Simulation summary

[PBEsol on HSE06 geometries] ordered Hf0.5Zr0.5O2 in Pc, lanthanum-on-hafnium substitution complexed with an aluminum-on-hafnium substitution, polar orthorhombic phase, Hf and Zr in alternate (001) planes, charge -1, spin 1/2, about C1 symmetry, nucleus: Hf with 7 O at 2.08 to 2.20 Å, 3.55 Å from the atom with the most spin (remark: this charge is never the stable one; the isotropic part lacks core polarization): A_iso(¹⁷⁷Hf) = -11.4 MHz, dipolar ¹⁷⁷Hf hyperfine coupling constant T (A∥ = a_iso + 2T) = 0.27 MHz
[RPBE] IrSi (iridium monosilicide) in Pnma, structure type MnP, lattice parameters b < a < c, [010] tensile test under uniaxial stress conditions: Cauchy stress at 15% tensile strain = 10.2 GPa
[DFT (r2SCAN)] zinc-blende Ge0.5Si0.5, lithium-on-germanium substitution: μ_Li in the PAW sphere at defect charge state q = 0 = 0.01 Bohr magnetons
[DFT (r2SCAN)] amorphous Ga-Zn-O with Ga:Zn = 5:1, O atom (bonded to 2 Ga and 1 Zn; 2.66 Å from the defect) at an O vacancy holding one H (charge -1; as H on metal; the missing O was bonded to 2 Ga and 1 Zn; nearest metals Ga at 1.6 Å, Ga at 1.6 Å, Zn at 2.3 Å, Ga at 2.9 Å and Ga at 3.1 Å) (remark: not checked against measurements; a learned potential made the glass; metals trap two of the electrons; without the cell's charged background, about 0.2 eV higher per unit of positive charge; with the core hole its sign may differ): initial-state O 1s core-level binding energy shift relative to the O average in the defect-free film = 0.05 eV, O 1s BE shift (initial state only, same atom, defective minus pristine) = -0.05 eV
[RPBE//rev-vdW-DF2] Hf(HCl)(NH2)Cl* formation from Hf(NH3)Cl2* on Hf/N-terminated HfN(100) (remark: only an estimate, as no saddle converged): reaction barrier measured from the adsorbed reactant = 1.63 eV
[ωB97M-V//ωB97X-D3(BJ)] the gas-phase dissociation Cr(CO)4(SMe2)⁺ → Cr(CO)4⁺ + Me2S (remark: not checked against measurements; far from the other functionals; the double hybrid and the other functionals disagree; a ground state's spin is unsure): energy of dissociation at 0 K = 1.03 eV
[HSE06-D3(BJ)//r2SCAN+rVV10 with a ωB97M-V cluster correction] (2×1)-reconstructed Ge(100) surface with each dimer atom capped by a single Br, etch step (*Ge)2GeBr2 + HBr(g) → (*Ge)GeBr3 + *GeH (HBr breaking the Ge-Ge back bond; once the site has reacted with 1 HBr), A_cell = 1.28 nm² (remark: not checked against measurements; includes the strain of a crowded layer): E_ads = E(surface + reactant) − E(surface) − E(reactant) = -0.25 eV, product energy minus the sum of the isolated reactant energies = -0.21 eV
[HSE06-D3(BJ)//r2SCAN+rVV10 with a ωB97M-V cluster correction] fluorine-terminated silicon (110) with one Si-F bond per top-layer atom, etch step (*Si)(*SiF)2SiF + HCl(g) → (*Si)(*SiF)SiClF + *SiHF (HCl breaking the Si-Si chain bond), A_cell = 1.25 nm² (remark: r2SCAN+rVV10 missed its lab check on barriers): activation energy Ea with respect to the adsorbed reactant state = 2.19 eV, ΔETS vs. isolated reactants = 1.99 eV, backward barrier = 1.88 eV, largest energy rise from any state to a later one on the reaction profile (overall barrier) = 2.19 eV